DFT results

formula	space group	theory	remark	polycrystalline shear wave velocity [km s⁻¹]	Debye temperature from elastic wave velocities [K]
Y$_2$Ni$_8$SnGe	Immm, #71	PET-OMat-S (machine-learned potential)	-	2.770	376.8
CdHgZn$_2$Te$_3$Se	Cm, #8	PET-OMat-S (machine-learned potential)	-	1.687	178.0
Cr$_2$CoAl$_3$	P4/mmm, #123	HISS	not the ground state; doubtful: it relaxed to a cell whose proportions differ from the given one's by over 8%	4.037	549.2
Ag2Sc2SSe3	C2	SG4	-	1.182	135.8
Cs$_2$Zn$_2$SnTe$_4$	C2/m, #12	HSE06	-	1.564	155.6
Ti$_2$SO$_2$	C2, #5	PBEsol	-	3.985	569.3
TiV$_2$SiC$_4$	Pmm2, #25	PET-MAD-S 1.6 (machine-learned potential)	-	4.462	657.7
WMoRhCu	Pmmm, #47	HSE06	-	2.643	366.5
Co$_2$AgGa$_2$	P-3m1, #164	PBEsol	-	2.017	280.8
BaAlGa$_2$Si	I4mm, #107	PBEsol	-	2.790	330.3
Cd$_5$ZnTe$_3$SSe$_2$	Cm, #8	Stillinger-Weber (force field)	-	2.136	230.0
Cs$_2$Au$_2$Zn$_2$Te$_3$Se	Cm, #8	PET-MAD-S 1.6 (machine-learned potential)	-	1.063	110.1
Ga$_4$P$_2$AsSb	P-4m2, #115	r2SCAN	-	3.101	360.6
CrPd$_4$	I4/m, #87	PBEsol	not the ground state	2.377	327.9
ZnHgIn$_2$F$_{10}$	P-1, #2	PBEsol	-	1.681	228.2
KRbIn₂As₂O	No. 8	SevenNet-l3i5+D3(BJ) (machine-learned potential)	-	1.602	178.5
Tl$_2$MnSnSe$_4$	I-42m, #121	PBEsol	-	1.408	157.6
YNiB$_2$	Amm2, #38	HSE06	-	3.514	489.6
Ge9Si	R3m	LDA	-	3.289	388.2
NaLiZnSnSe4	Pc	PBEsol	-	1.565	175.5
Cr$_2$MoSi	Ama2, #40	MACE-MPA-0 (machine-learned potential)	-	3.974	567.2
Ta4Cr3RuN4	I4mm	PBEsol	-	3.722	552.9
HgGaAlSeTe$_3$	P1, #1	HSEsol	-	1.808	192.7
CrFeF$_6$	R-3, #148	CHGNet 0.3.0 (machine-learned potential)	not the ground state	2.816	392.3